Computed values

Q: What does rev-vdW-DF2 give for the reaction Ru(Me-amd)2(CO)2* → Ru(Me-amd)2(CO)* + CO* on Ru(0001) precovered with 13.2 Al per nm² (1.59 nm² cell, Me-amd: N,N'-dimethylacetamidinate) (remark: this method missed its lab check on clean surfaces' barriers; the surface itself rearranges; the search may have missed a lower arrangement of the layer)?
A: The Ea from the adsorbed reactant is 1.47 eV and the apparent activation energy relative to the gas-phase reactant is -0.36 eV.

Task: estimate the r²SCAN+rVV10//rev-vdW-DF2 result for the reaction CoCp(CO)* → Co(CO)* + (Cp)* on Co/Si-terminated CoSi2(110) (remark: the same calculation in rev-vdW-DF2 missed its lab check; the path may rise further; only an estimate, as no saddle converged).
Answer: Ea from the adsorbed reactant 1.85 eV

Q: What does r²SCAN+rVV10//rev-vdW-DF2 give for AlHCl2* → AlHCl* + Cl* on Al/Cu-terminated θ-CuAl2(101) (remark: the same calculation in rev-vdW-DF2 missed its lab check)?
A: The Ea from the adsorbed reactant is 0.06 eV and the apparent activation energy relative to the gas-phase reactant is -1.55 eV.

Q: What does optB88-vdW//rev-vdW-DF2 give for the reaction cyclo[C(CHCH)CH(O)CHCHCH]* → cyclo[C(CHC)CH(O)CHCHCH]* + H* on Rh(100) (remark: the same calculation in rev-vdW-DF2 missed its lab check)?
A: The Ea from the adsorbed reactant is 0.70 eV.

Task: estimate the r²SCAN+rVV10//rev-vdW-DF2 result for the reaction TiO(CH3CH(CH3)O)* → Ti(CH3CH(CH3)O)* + O* on N/Ti-terminated TiN(100) (remark: the same calculation in rev-vdW-DF2 missed its lab check).
Answer: Ea from the adsorbed reactant 2.83 eV

Q: What does optB88-vdW//rev-vdW-DF2 give for the reaction CH3N(CH3)CH2CHN(CH3)CH3* → CH3N(CH3)CH2CH* + N(CH3)2* on Al-terminated NiAl(100) (remark: the same calculation in rev-vdW-DF2 missed its lab check)?
A: The Ea from the adsorbed reactant is 0.72 eV.

Q: What does r²SCAN+rVV10//rev-vdW-DF2 give for *CH3CH2OH → *CH3CH2O + *H on Ir(111) predosed with chlorine to 7.8 atoms nm⁻² (in-plane cell area 1.03 nm²) (remark: the same calculation in rev-vdW-DF2 missed its lab check on clean surfaces' barriers; the layer rearranges into a higher form than its reference, and a lower one may exist; the search may have missed a lower arrangement of the layer)?
A: The Ea from the adsorbed reactant is 1.52 eV, the reverse activation barrier from the separately adsorbed products is 0.41 eV, the apparent activation energy relative to the gas-phase reactant is 0.60 eV and the transition-state energy relative to that on the clean surface, both referenced to the gas phase is 0.83 eV.

Q: What does optB88-vdW//rev-vdW-DF2 give for the reaction HfCp(NH)Cl2* → HfCpCl2* + NH* on Hf/N-terminated HfN(100) (remark: the same calculation in rev-vdW-DF2 missed its lab check)?
A: The Ea from the adsorbed reactant is 1.55 eV.

Task: estimate the RPBE//rev-vdW-DF2 result for the reaction CoCp2* → Co(cyclo[CCHCHCHCH])(Cp)* + H* on Co/Si-terminated CoSi(100) precovered with 3.8 I per nm² (in-plane cell area 1.56 nm²) (remark: the search may have missed a lower arrangement of the layer).
Answer: Ea from the adsorbed reactant 0.35 eV and transition-state energy relative to that on the clean surface, both referenced to the gas phase -0.26 eV

Q: What does optB88-vdW//rev-vdW-DF2 give for *CH2C(CH)CH2 → *CH2C(C)CH2 + *H on Ni2Al3(10-11) (Al-terminated) (remark: the same calculation in rev-vdW-DF2 missed its lab check)?
A: The Ea from the adsorbed reactant is 1.70 eV.

Q: What does r²SCAN+rVV10//rev-vdW-DF2 give for the reaction CH2CH* → CH2* + CH* on Al-terminated D0₂₃-ZrAl3(110) (remark: the same calculation in rev-vdW-DF2 missed its lab check)?
A: The Ea from the adsorbed reactant is 1.21 eV.

Q: What does RPBE//rev-vdW-DF2 give for HI* dissociation into H* and I* on PF3-covered Mo(110) (PF3 coverage 3.6 nm⁻²) (in-plane cell area 1.12 nm²) (remark: the saddle is mainly another motion than the bond's breaking; the top lies below the separated reactants or products)?
A: The Ea from the adsorbed reactant is -0.06 eV and the reverse activation barrier from the separately adsorbed products is 2.36 eV.